Calculated properties

Crystal  Space group  Case  Method  Adsorption energy of whole CH4 in r2SCAN [eV]
Ag2ZnSnTe3S (001)  Cm  -  r²SCAN  -0.07
Y2Bi  I4/mmm  (001) surface  r²SCAN  -0.16
Li3V6O16 (10-1)  Pm  -  r²SCAN  -0.21
Ba5Al5Sn (0001)  P-6m2  -  r²SCAN  -0.12
HgSnAs2 (100)  I-42d  -  r²SCAN  -0.11
Sm2Ga2Se  R-3m  (01-15) surface  r²SCAN  -0.19
MgZnGe (100)  Pnma  -  r²SCAN  -0.09
YHf2N3  P-3m1  (10-12) surface  r²SCAN  -0.14